derived from a calculation of effective masses (r²SCAN on HSE06's structure, without spin-orbit coupling) predicts that KLuS2 in R-3m has an electron–hole mass asymmetry at the r²SCAN level (larger mean mass divided by smaller) of 1.51. derived from a calculation of effective masses (r²SCAN on HSE06's structure, without spin-orbit coupling) predicts that K₂LuScS₄ in #164 has an electron–hole mass asymmetry at the r²SCAN level (larger mean mass divided by smaller) of 1.12. derived from a calculation of effective masses (r²SCAN on HSE06's structure, without spin-orbit coupling) gives LuCuS2 in Pnma an electron–hole mass asymmetry at the r²SCAN level (larger mean mass divided by smaller) of 1.86. derived from a calculation of effective masses (r²SCAN on HSE06's structure, without spin-orbit coupling) gives double perovskite Ba₂LuNbO₆ an electron–hole mass asymmetry at the r²SCAN level (larger mean mass divided by smaller) of 2.51. derived from a calculation of effective masses (r²SCAN on HSE06's structure, without spin-orbit coupling) predicts that Tl2GeF6 in P-3m1 has an electron–hole mass asymmetry at the r²SCAN level (larger mean mass divided by smaller) of 3.66.